A La substitutional on Hf next to an interstitial Li atom (La$_{\mathrm{Hf}}$–Li$_{\mathrm{i}}$) in baddeleyite-type HfO$_{2}$ (charge +2, spin 1, about C1 symmetry, nucleus: Hf with 7 O at 2.04 to 2.20 Å and 1 Li at 2.51 Å, 2.08 Å from the atom with the most spin) was studied in hybrid DFT (HSE06) (remark: the isotropic part lacks core polarization), where its isotropic hyperfine coupling constant of ¹⁷⁷Hf equals -11.7 MHz and its axial part (A∥ − A$_{iso}$)/2 of the ¹⁷⁷Hf hyperfine tensor equals 0.39 MHz.